According to HSE06 + spin-orbit coupling, the junction between In0.5Ga0.5As0.625Sb0.375 and In0.125Al0.125Ga0.75Sb, coherently strained to (001)-oriented GaSb has a conduction band offset (In0.125Al0.125Ga0.75Sb relative to In0.5Ga0.5As0.625Sb0.375) of 0.667 eV, a valence band offset (In0.5Ga0.5As0.625Sb0.375 relative to In0.125Al0.125Ga0.75Sb) of -0.249 eV, a computed energy gap of In0.5Ga0.5As0.625Sb0.375 of 0.216 eV and a computed energy gap of In0.125Al0.125Ga0.75Sb of 0.634 eV.